Li13Si4 (Pbam, orthorhombic); DFT-r2SCAN; CIE 1976 lightness 71; a* value -6; CIELAB yellow-blue coordinate b* 0.00; chroma in the CIE L*a*b* colour space 6
GaIrTi6 (Pm-3, cubic); DFT-r2SCAN; CIE 1976 lightness 81; a* value -2; CIELAB yellow-blue coordinate b* 7; chroma in the CIE L*a*b* colour space 7
SrCaCuSi3 (Fmmm); DFT-r2SCAN; CIE 1976 lightness 69; a* value 1; CIELAB yellow-blue coordinate b* -3; chroma in the CIE L*a*b* colour space 3
ScSn2 (Cmmm); DFT-r2SCAN; CIE 1976 lightness 82; a* value 0.00; CIELAB yellow-blue coordinate b* 1; chroma in the CIE L*a*b* colour space 1
La6As2PTe3 (C2/m); r2SCAN+rVV10; CIE 1976 lightness 59; a* value -7; CIELAB yellow-blue coordinate b* -3; chroma in the CIE L*a*b* colour space 7
SrRhSi3 (I4mm); DFT-r2SCAN; CIE 1976 lightness 78; a* value 7; CIELAB yellow-blue coordinate b* 9; chroma in the CIE L*a*b* colour space 12
Mo3Ta3N4 (P4mm, tetragonal); DFT-r2SCAN; CIE 1976 lightness 77; a* value 0.00; CIELAB yellow-blue coordinate b* 4; chroma in the CIE L*a*b* colour space 4
Pd7Ca (Fm-3m, cubic); DFT-r2SCAN; CIE 1976 lightness 82; a* value 0.00; CIELAB yellow-blue coordinate b* 5; chroma in the CIE L*a*b* colour space 5